Computed values

At the r2SCAN+rVV10 level, zinc blende Al0.75Sc0.25N doped with 12.5% Lu on the cation sites (stress-free, one quasi-random Al30Sc12Lu6N48 cell) shows a mean net Bader charge of Al of 2.48 e, a mean net Bader charge of Sc of 1.86 e, a mean net Bader charge of Lu of 1.90 e and a mean net Bader charge of N of -2.25 e.
At the r2SCAN+rVV10 level, wurtzite Al0.75Sc0.25N doped with Zr (6.25% of cation sites), charge-compensated by cation vacancies (2.08% of cation sites) ((0001) film at -3% biaxial strain, one quasi-random Al32Sc12Zr3N48 cell) shows a mean net Bader charge of Al of 2.50 e, a mean net Bader charge of Sc of 1.87 e, a mean net Bader charge of Zr of 2.31 e and a mean net Bader charge of N of -2.28 e.
At the r2SCAN+rVV10 level, Al0.75Sc0.25N in the flat-layer P6_3/mmc-type hexagonal structure (planarity imposed), 16.7% of cation sites occupied by La (clamped to the wurtzite phase's (0001) plane at +3% biaxial strain, one quasi-random Al28Sc12La8N48 cell) shows a mean net Bader charge of Al of 2.48 e, a mean net Bader charge of La of 1.78 e, a mean net Bader charge of Sc of 1.87 e and a mean net Bader charge of N of -2.21 e.
At the r2SCAN+rVV10 level, Lu-doped rocksalt Al0.75Sc0.25N with 4.17% of the cation sites substituted (stress-free, one quasi-random Al34Sc12Lu2N48 cell) shows a mean net Bader charge of Al of 2.52 e, a mean net Bader charge of Sc of 1.89 e, a mean net Bader charge of Lu of 1.94 e and a mean net Bader charge of N of -2.34 e.